First-principles data

Sc3Co8Cu (R3m) by r2SCAN -> cell volume per atom 13.2 Å3/atom
Fe4Co (I4/mmm) by r2SCAN -> E_f -0.11 eV atom⁻¹
Sc3Cu8Ga (R3m) by r2SCAN -> shear modulus G 46.5 GPa, Young's modulus (Y) 124 GPa, transverse contraction ratio 0.33, calculated density 6.92 g cm⁻³, bulk modulus 121 GPa, universal elastic anisotropy index 0.19
Sr2Pd2Al (C2/c) by r2SCAN -> mean Bader effective charge QB of Sr 1.30 e, mean Bader effective charge QB of Pd -1.66 e, mean Bader effective charge QB of Al 0.73 e
PtAg3 (Pm-3m) by r2SCAN -> E_f -0.02 eV atom⁻¹
Ca2NbVO6 (P21/c) by r²SCAN+U -> pressure derivative of the band gap -14.0 meV/GPa, theoretical volume deformation potential of the band gap aV 2.48 eV, theoretical volume deformation potential of the minimum direct band gap 1.72 eV, fractional change in magnetic moment per fractional change in volume 0.26, bulk modulus 177 GPa
CoSn3 (P2_1/m) by r2SCAN -> density of states at the Fermi energy 0.36 per eV per atom
LaMoON2 (P2_1/c) by r2SCAN -> 5d orbital population per La atom (occupied states) 1.2, barycentre of the filled part of the La 5d band referenced to the Fermi energy -4.52 eV, 4f orbital population per La atom (occupied states) 0.2, barycentre of the filled part of the La 4f band referenced to the Fermi energy -3.21 eV, 4d orbital population per Mo atom (occupied states) 3.9, barycentre of the filled part of the Mo 4d band referenced to the Fermi energy -4.63 eV
Na2BaPbBr6 (R3) by r²SCAN shifted to the HSE06 gap + SOC -> refractive index for 589 nm light polarised normal to the c axis 1.96, refractive index n in the crystallographic c direction at λ = 589 nm 1.92
La4RuBi2 (I4/mmm) by r²SCAN+rVV10 -> orbital-resolved DOS at EF for La 5d (eV⁻¹ per La atom) 0.89, orbital-resolved DOS at EF for La 4f (eV⁻¹ per La atom) 0.11, orbital-resolved DOS at EF for Ru 4d (eV⁻¹ per Ru atom) 0.28, orbital-resolved DOS at EF for Bi 6s (eV⁻¹ per Bi atom) 0.008, orbital-resolved DOS at EF for Bi 6p (eV⁻¹ per Bi atom) 0.079
ScNiPt2 (P4/mmm) by r2SCAN -> fractional change in magnetic moment per fractional change in volume 1.17, bulk modulus 197 GPa
MoInSn (Fddd) by r2SCAN -> E_f 0.08 eV atom⁻¹
Cs2SeBr4 (I4/mmm) by r²SCAN+rVV10 -> me* (∥ ab) 0.50 m₀
LaCoF7 (P2_1/c) by r²SCAN+U -> bulk modulus K 43 GPa
Mg2Zr7 (P-31m) by r2SCAN -> ρλ product along the least favorable axis 38.1 ×10⁻¹⁶ Ω m²
SrPdSn2 (R-3m) by r2SCAN -> orbital-resolved DOS at EF for Sr 4d (eV⁻¹ per Sr atom) 0.36, orbital-resolved DOS at EF for Pd 4d (eV⁻¹ per Pd atom) 0.12, orbital-resolved DOS at EF for Sn 5s (eV⁻¹ per Sn atom) 0.018, orbital-resolved DOS at EF for Sn 5p (eV⁻¹ per Sn atom) 0.30